First-principles data

Sn<sub>2</sub>CdPbSe<sub>4</sub> (P2/m, no. 10), +1.6% biaxial strain in the (001) plane, other dimensions held | r²SCAN | strain energy E<sub>s</sub>: 5.080 meV atom⁻¹ | average in-plane stress (tensile positive): 1.837 GPa
ordered Mg<sub>0.5</sub>Zn<sub>0.5</sub>O (P-3m1, no. 164), +1% uniaxial strain along [0001], other dimensions held | PET-OMat-S (machine-learned potential) | strain energy E<sub>s</sub>: 0.916 meV atom⁻¹ | stress along the uniaxial loading direction (positive for tension): 2.948 GPa
Cd<sub>2</sub>RbCsP<sub>2</sub> (P4mm, no. 99), +1.6% biaxial strain in the (001) plane | rev-vdW-DF2 | strain energy E<sub>s</sub>: 2.682 meV atom⁻¹ | average in-plane stress (tensile positive): 0.891 GPa
CdCa<sub>4</sub>Ba (P4/mmm, no. 123), -1.5% biaxial strain in the (001) plane | r²SCAN (remark: doubtful) | strain energy E<sub>s</sub>: 1.751 meV atom⁻¹
Bi4SOSe2Cl4 (Cm, #8), +4.5% uniaxial strain along [001] | PET-OMat-S+D3(BJ) (machine-learned potential) | strain energy E<sub>s</sub>: 2.279 meV atom⁻¹ | stress along the uniaxial loading direction (positive for tension): 0.433 GPa
B2 InPd, +1.5% uniaxial strain along [111] | MACE-MPA-0 (machine-learned potential) | strain energy E<sub>s</sub>: 1.287 meV atom⁻¹ | stress along the uniaxial loading direction (positive for tension): 1.470 GPa
CaCrMnP2 (I-4m2), +3% biaxial strain in the (100) plane, other dimensions held | PET-OMat-S (machine-learned potential) | strain energy E<sub>s</sub>: 10.10 meV atom⁻¹ | average in-plane stress (tensile positive): 3.168 GPa
Zr<sub>2</sub>Hf<sub>2</sub>S<sub>3</sub>Se<sub>5</sub> (P3m1, no. 156), +3% biaxial strain in the (0001) plane, other dimensions held | r2SCAN+D3(BJ) | strain energy E<sub>s</sub>: 20.24 meV atom⁻¹ | average in-plane stress (tensile positive): 4.183 GPa
In<sub>2</sub>BaTeSe<sub>3</sub> (C2, no. 5), -3% biaxial strain in the (100) plane | PET-OMat-S+D3(BJ) (machine-learned potential) | strain energy E<sub>s</sub>: 10.02 meV atom⁻¹ | average in-plane stress (tensile positive): -1.760 GPa
Ga<sub>2</sub>In<sub>2</sub>BAs<sub>5</sub> (I-4m2, no. 119), +4.5% uniaxial strain along [110] | GAM | strain energy E<sub>s</sub>: 10.19 meV atom⁻¹ | stress along the uniaxial loading direction (positive for tension): 3.128 GPa
ordered Mg<sub>0.8</sub>Zn<sub>0.2</sub>Se (R3m, no. 160), +1.5% uniaxial strain along [1-100] | r²SCAN | strain energy E<sub>s</sub>: 0.978 meV atom⁻¹ | stress along the uniaxial loading direction (positive for tension): 0.828 GPa
Hf2GeN (P63/mmc), +1.2% biaxial strain in the (0001) plane | HSE (remark: doubtful) | strain energy E<sub>s</sub>: 3.494 meV atom⁻¹
rutile PbO<sub>2</sub>, +1.5% uniaxial strain along [100], other dimensions held | B3LYP | strain energy E<sub>s</sub>: 0.954 meV atom⁻¹ | stress along the uniaxial loading direction (positive for tension): 2.073 GPa
Sn<sub>2</sub>HgMgP<sub>4</sub> (I-4, no. 82), +1.6% uniaxial strain along [001] | GGA-PBEsol | strain energy E<sub>s</sub>: 0.970 meV atom⁻¹ | stress along the uniaxial loading direction (positive for tension): 0.796 GPa
15R-ZnS (R3m), +1.5% biaxial strain in the (0001) plane | r²SCAN | strain energy E<sub>s</sub>: 4.309 meV atom⁻¹ | average in-plane stress (tensile positive): 2.301 GPa
Cu<sub>2</sub>GeS<sub>2</sub>Te (Imm2, no. 44), +2% uniaxial strain along [010] | SevenNet-l3i5 (machine-learned potential) | strain energy E<sub>s</sub>: 1.698 meV atom⁻¹ | stress along the uniaxial loading direction (positive for tension): 1.273 GPa
BeSe (P42/mnm), -2% uniaxial strain along [001] | SCAN | strain energy E<sub>s</sub>: 3.453 meV atom⁻¹ | stress along the uniaxial loading direction (positive for tension): -3.095 GPa
PbSi<sub>3</sub>CGe<sub>3</sub> (Pmm2, no. 25), +2.4% biaxial strain in the (100) plane | PET-MAD-S 1.6 (machine-learned potential) | strain energy E<sub>s</sub>: 11.96 meV atom⁻¹ | average in-plane stress (tensile positive): 3.853 GPa
Al<sub>3</sub>InSbAs<sub>3</sub> (P3m1, no. 156), -1.5% biaxial strain in the (10-10) plane | optB88-vdW | strain energy E<sub>s</sub>: 4.561 meV atom⁻¹ | average in-plane stress (tensile positive): -1.857 GPa
TeSe<sub>2</sub> (C2, no. 5), +0.8% uniaxial strain along [010] | rVV10 (remark: doubtful: it relaxed to a cell whose proportions differ from the given one's by over 8%) | strain energy E<sub>s</sub>: 0.151 meV atom⁻¹ | stress along the uniaxial loading direction (positive for tension): 0.186 GPa
Ca<sub>2</sub>SrBaO<sub>2</sub>Te<sub>2</sub> (P3m1, no. 156), +2.4% biaxial strain in the (0001) plane | GGA-PBEsol | strain energy E<sub>s</sub>: 5.220 meV atom⁻¹ | average in-plane stress (tensile positive): 1.177 GPa
Sn<sub>6</sub>SiC (P3m1, no. 156), +1.5% biaxial strain in the (0001) plane, other dimensions held | PET-OMat-S (machine-learned potential) | strain energy E<sub>s</sub>: 3.752 meV atom⁻¹ | average in-plane stress (tensile positive): 1.347 GPa
AlSc<sub>2</sub>F<sub>9</sub> (P-3m1, no. 164), -2.4% biaxial strain in the (0001) plane, other dimensions held | DFT-LDA | strain energy E<sub>s</sub>: 13.43 meV atom⁻¹ | average in-plane stress (tensile positive): -6.590 GPa
ZnCdMg<sub>2</sub>O<sub>4</sub> (P-4m2, no. 115), +2% biaxial strain in the (001) plane | MACE-MPA-0 (machine-learned potential) | strain energy E<sub>s</sub>: 2.797 meV atom⁻¹ | average in-plane stress (tensile positive): 1.636 GPa